Calculated properties

With PBEsol, we obtain for TaWMoRu (F-43m, no. 216) (biaxially strained by +2% in the (001) plane) a density of states within about 0.2 eV of the Fermi energy of 0.806 states/eV per atom, a mean Fermi speed of 3.701 10⁵ m/s, an energy relative to the unstrained structure of 18.23 meV atom⁻¹ and an avg. in-plane stress (+ = tension) of 9.297 GPa. With PBE0@PBE, we obtain for Mg4Se3S (Pm-3m, no. 221) (+2.4% [001]/[110] shear strain) a theoretical minimum direct band gap of 3.327 eV.